Calculated properties

Ag2GaLa4Zn (R3m), 25% unlike-species pairs, R3m ordering | BEEF-vdW (remark: doubtful: it includes the strain energy of another functional's geometry) | energy relative to the R-3m ordering with 100% unlike pairs: -9.370 meV atom⁻¹
MgZr2Pt4Zn (R-3m), R-3m order with 50% unlike pairs | SevenNet-0 (machine-learned potential) | energy relative to the R-3m ordering with 100% unlike pairs: 53.80 meV atom⁻¹
Co4FeGa2Mn (R-3m), 50% unlike-species pairs, R-3m ordering | r2SCAN+rVV10 (remark: doubtful: it includes the strain energy of another functional's geometry) | energy relative to the R-3m ordering with 100% unlike pairs: 37.41 meV atom⁻¹
Al4Cu2Fe (R3m), 50% unlike-species pairs, R3m ordering | r2SCAN | energy relative to the R-3m ordering with 100% unlike pairs: 64.56 meV atom⁻¹